According to HSE06, neutral interstitial H in monoclinic Cd2Pb4S3Se3 [C2/m] (supercell size: 36 atoms) has a theoretical maximum gap around the Fermi energy of 0.452 eV and a theoretical energy gap between occupied and unoccupied states of 0.000 eV.
According to TM, a substitutional Cr impurity at the W site in C14 Be2W [P6_3/mmc] (sublattice concentration 1/12) (remark: doubtful: it includes the strain energy of another functional's geometry) has a ΔE_sub of 0.47 eV.
According to LDA, the (11-20) surface of Ag2GaAl4 [R-3m] (4.5 Å film) has a work function φ of 4.44 eV.
At the LDA level, the (10-10) surface plane of trigonal AlCu2 [P-3m1] (film thickness 14.2 Å) (remark: doubtful: it includes the strain energy of another functional's geometry) shows a surface energy σ of 1.66 J m-2.
According to r2SCAN, a substitutional Br impurity at the Po site in tetragonal Al2HgPo4 [I-4] (sublattice concentration 1/20) (remark: doubtful) has a ΔE_sub of -0.52 eV.
At the HISS level, orthorhombic InS3Sc [Cmc2_1] shows a conduction-band effective mass of 0.93 mₑ.
At the PET-OMat-S (machine-learned potential) level, the (10-10) surface plane of trigonal N3Sc2Zr [P-3m1] (film thickness 8.3 Å) shows a surface energy σ of 2.47 J m-2.
According to LDA, the (100) surface plane of tetragonal MgRhZr [P4/nmm] (film thickness 13.0 Å) has a work function φ of 3.53 eV.